First-principles data

Task: estimate the r2SCAN result for the point defect Lu(Sc) (8-fold site) in Ga1 Pt1 Sc4 Zn2 (space group R-3m) (1 in every 16 substituted).
Answer: unit-cell parameter a 4.705 angstrom, c lattice constant 22.95 angstrom, mean dopant-site bond length (CN = 8) 2.910 angstrom and ΔV_atom/V_atom 0.768 %

Task: estimate the r2SCAN result for the point defect Zn(Ge) in L12 Ni3Ge (1 in every 8 substituted).
Answer: unit-cell parameter a 3.532 angstrom, mean dopant-site bond length (CN = 12) 2.506 angstrom and ΔV_atom/V_atom -0.067 %

Q: What does r2SCAN give for Rh1 Ta1 (space group P4/nmm)?
A: The unit-cell parameter a is 3.258 angstrom and the c lattice constant is 6.038 angstrom.

Task: estimate the r2SCAN result for Mo1 Ti2 Zr1 (space group P4/mmm).
Answer: unit-cell parameter a 3.235 angstrom and c lattice constant 6.910 angstrom